DFT results

compound & system & theory & remark & result \\
\hline
zirconium silicon lanthanum oxide glass (Si/(Zr+Si+La) = 0.37, La/(Zr+Si+La) = 0.08) & - & r2SCAN+rVV10 & a learned potential made the glass & ρ 4.45 g/cm^3 \\
SiAlCaON glass (21.9 at.% Si, 10.7 at.% Al, 8.7 at.% Ca, 39.4 at.% O and 19.4 at.% N) & - & r2SCAN with HSE06's shift & a learned potential made the glass & calculated optical band gap E$_{g}$ from the Tauc plot 5.490 eV; n (λ = 633 nm) 1.743 \\
Ta-Ti-Ni glass (31 at.% Ti and 21 at.% Ni, balance Ta) & - & r²SCAN & a learned potential made the glass & ρ 11.6 g/cm^3 \\
zinc germanium indium oxide glass (Ge/(Zn+Ge+In) = 0.25, In/(Zn+Ge+In) = 0.08) & - & r2SCAN+rVV10 & a learned potential made the glass & ion-clamped dielectric constant 3.74; ε$_{static}$ 12.1 \\
silicon boron strontium oxide glass (B/(Si+B+Sr) = 0.36, Sr/(Si+B+Sr) = 0.12) & - & r2SCAN+rVV10 & a learned potential made the glass & harmonic specific heat at 100 K 0.278 kJ/(kg K); harmonic specific heat at 150 K 0.410 kJ/(kg K); harmonic specific heat at 200 K 0.522 kJ/(kg K); harmonic specific heat at 250 K 0.618 kJ/(kg K); harmonic specific heat at 300 K 0.701 kJ/(kg K); harmonic specific heat at 400 K 0.830 kJ/(kg K) \\
hafnium lanthanum tantalum oxide glass (Hf$_{0.9}$La$_{0.05}$Ta$_{0.05}$O$_{2}$) & - & r2SCAN+rVV10 & a learned potential made the glass & harmonic specific heat at 100 K 0.117 kJ/(kg K); harmonic specific heat at 150 K 0.173 kJ/(kg K); harmonic specific heat at 200 K 0.216 kJ/(kg K); harmonic specific heat at 250 K 0.249 kJ/(kg K); harmonic specific heat at 300 K 0.273 kJ/(kg K); harmonic specific heat at 400 K 0.303 kJ/(kg K) \\
Si-Zr-Ti-O glass (cation ratio Si:Zr:Ti = 55:25:20) & - & r2SCAN+rVV10 & a learned potential made the glass; this method failed its lab check; its conductivities tend to be low & k$_{AF}$ (T = 100 K) 0.418 W m⁻¹ K⁻¹; k$_{AF}$ (T = 150 K) 0.574 W m⁻¹ K⁻¹; k$_{AF}$ (T = 200 K) 0.683 W m⁻¹ K⁻¹; k$_{AF}$ (T = 250 K) 0.763 W m⁻¹ K⁻¹; k$_{AF}$ (T = 400 K) 0.905 W m⁻¹ K⁻¹; k$_{AF}$ (T = 500 K) 0.956 W m⁻¹ K⁻¹ \\
amorphous Al60Si40 oxynitride with 27% N & - & r2SCAN+rVV10 & a learned potential made the glass; this method failed its lab check; its conductivities tend to be low & Allen-Feldman thermal conductivity at 300 K 1.28 W m⁻¹ K⁻¹; thermal diffusivity D at T = 300 K 0.578 mm²/s \\
TiO$_{2}$ glass & Ag incorporated on the Ti site, ⟨…⟩ over sites & HSE06 & this method missed its lab check; a learned potential made the glass & ε$_{vert}$(-2→-1) − E$_{VBM}$ 0.64 eV; E$_{c}$ − E$_{vert}$(-2→-1) 3.61 eV; ε$_{vert}$(-2→-3) − E$_{VBM}$ 3.16 eV; E$_{c}$ − E$_{vert}$(-2→-3) 1.08 eV; ε$_{vert}$(-3→-2) − E$_{VBM}$ 0.89 eV; E$_{c}$ − E$_{vert}$(-3→-2) 3.35 eV \\
amorphous La2O3 & interstitial Mg, mean over sites, Fermi level at the valence band's top, against hcp Mg & r²SCAN & the same calculation in HSE06 failed its lab check; a learned potential made the glass & E$_{f}$ (q = +2) -5.44 eV; E$_{f}$ (q = +1) -2.19 eV; E$_{f}$ (q = 0) 1.34 eV \\
amorphous Zr67Hf33 oxide & - & r2SCAN+rVV10 & a learned potential made the glass & harmonic specific heat at 500 K 0.440 kJ/(kg K); harmonic specific heat at 600 K 0.455 kJ/(kg K) \\
hafnium titanium lanthanum barium oxide glass (Ti/(Hf+Ti+La+Ba) = 0.22, La/(Hf+Ti+La+Ba) = 0.2, Ba/(Hf+Ti+La+Ba) = 0.1) & - & r2SCAN+rVV10 & a learned potential made the glass & harmonic specific heat at 100 K 0.146 kJ/(kg K); harmonic specific heat at 150 K 0.211 kJ/(kg K); harmonic specific heat at 200 K 0.262 kJ/(kg K); harmonic specific heat at 250 K 0.299 kJ/(kg K); harmonic specific heat at 300 K 0.325 kJ/(kg K); harmonic specific heat at 400 K 0.359 kJ/(kg K) \\